compound, space group, system, functional, remark, result
Mo5Si3, I4/mcm, 0.2 at.% excess Si, r2SCAN + transition-state theory with r2SCAN vibrations, this method missed its lab check on diffusion in compounds; a lower path may exist, Arrhenius activation energy of the basal-plane mass-transport diffusion coefficient of Mo (not the tracer coefficient) at 300 °C 5.03 eV; log10 of the mass-transport (not tracer) diffusion coefficient of Mo in cm²/s at 100 °C in the basal plane -69.2; log10 of the mass-transport (not tracer) diffusion coefficient of Mo in cm²/s at 300 °C in the basal plane -45.6; log10 of the mass-transport (not tracer) diffusion coefficient of Mo in cm²/s at 400 °C in the basal plane -39.0; pre-exponential factor of the net-transport (non-tracer) diffusion coefficient of Mo in the basal plane 0.04 cm²/s; activation volume for net-transport (non-tracer) diffusion of Mo in the basal plane 1.27 atomic volumes
Al8Mo3, C2/m, "0.2 at.% excess Mo, cell with β = 101°", r2SCAN + transition-state theory with r2SCAN vibrations, this method missed its lab check on diffusion in compounds; a lower path may exist, "local Arrhenius slope at 300 °C, as an activation energy, of the net-transport (not tracer) diffusivity of Mo in the a direction 2.88 eV; base-10 logarithm of the net-transport diffusion coefficient of molybdenum along [100], as distinct from its tracer value, in cm²/s at 100 °C -42.1; base-10 logarithm of the net-transport diffusion coefficient of molybdenum along [100], as distinct from its tracer value, in cm²/s at 300 °C -28.6; base-10 logarithm of the net-transport diffusion coefficient of molybdenum along [100], as distinct from its tracer value, in cm²/s at 400 °C -24.8; Arrhenius prefactor of the a-axis net-transport (non-tracer) diffusivity of Mo 0.0006 cm²/s; activation volume for net-transport (non-tracer) diffusion of Mo along the a axis 0.80 atomic volumes"
Al5Mo, R-3c, 0.2 at.% excess Al, RPBE + transition-state theory with r2SCAN vibrations, the same calculation in r2SCAN missed its lab check on diffusion in compounds; a lower path may exist, "Ea of Mo net-transport diffusivity (not tracer) at 300 °C, ∥ c 4.32 eV; base-10 logarithm of the net-transport diffusion coefficient of molybdenum along [001], as distinct from its tracer value, in cm²/s at 100 °C -60.6; base-10 logarithm of the net-transport diffusion coefficient of molybdenum along [001], as distinct from its tracer value, in cm²/s at 300 °C -40.2; base-10 logarithm of the net-transport diffusion coefficient of molybdenum along [001], as distinct from its tracer value, in cm²/s at 400 °C -34.6"